Crystal, Case, Theory, Remark, Result
Al2O3-on-Al0.25Ga0.75N heterostructure with (0001) substrate orientation, Al atom (bonded to 4 O at 1.71 to 1.81 Å; 2.5 Å from the defect's centre; 4.2 Å into the amorphous Al2O3 from the interface at the N face (000-1) of Al0.25Ga0.75N) at an O vacancy (charge +1; spin moment 1 μB; 3.2 Å into the amorphous Al2O3 from the interface at the N face (000-1) of Al0.25Ga0.75N) in a stack, r2SCAN ΔSCF on HSE06 geometries, atoms' shifts narrowly missed their lab check; one small model of the interface; the glass has partly ordered; the mean of any spin-split line; the frozen core made Al's shifts 12% off in test molecules; includes this model's interface dipole, core-level Al 2p binding-energy shift (relative to the mean line inside the Al0.25Ga0.75N without the defect) 1.66 eV
gas-phase reaction IrH(CO)4 → IrH(CO)3 + CO, -, a collision-limit estimate on r2SCAN-D4//PBE0-D3(BJ) with Lindemann falloff, not checked against measurements, "log10 of an upper bound on the rate constant in s⁻¹ (300 °C, in 100 Pa of N2) 4.2"
the reaction HI* → H* + I* on N/Ti-terminated TiN(100), -, rev-vdW-DF2, the saddle is mainly another motion than the bond's breaking, I-H distance in the transition state (breaking bond) 1.65 Å; magnitude of the transition state's imaginary frequency (rigid slab) 135 cm-1; net Bader charge on the adsorbate in the transition state -0.04 e
"hydroxylated hexagonal La2O3(0001), with 10.0 OH per nm²", "inhibitor layer of butanethiol (bound by BuSH + OH* → C4H9S* + H2O), 1.20 nm² cell", ωB97M-V//r2SCAN+rVV10, r2SCAN+rVV10 missed its lab check on layers' densities and losses; the slab has a lower form, reaction energy per added molecule (from 0 to 0.8 per nm²) -0.54 eV; reaction energy per added molecule (from 0.8 to 1.7 per nm²) -0.33 eV; reaction energy per added molecule (from 1.7 to 2.5 per nm²) -0.23 eV; reaction energy per added molecule (from 2.5 to 3.3 per nm²) -0.25 eV; reaction energy per added molecule (from 3.3 to 4.2 per nm²) -0.05 eV; reaction energy per added molecule (from 4.2 to 5 per nm²) 0.05 eV